SnSi6C (Cm) by r2SCAN => mean nearest-neighbour distance of Si 2.146 Å